clean Ni(111) surface, O atom (in ClMoO2; bonded to Mo, and to 2 Ni of the surface) of reacted MoO2Cl2 (split into ClMoO2 (on Ni) and Cl (on Ni)), coverage 1.20 per nm²
functional: r2SCAN+rVV10
remark: other products may be lower
bond length O-Mo: 1.80 Å
shortest bond length O-Ni (to the surface): 2.03 Å
longest bond length O-Ni (to the surface): 2.18 Å
height above the adsorbate-free surface's top heavy atom: 1.8 Å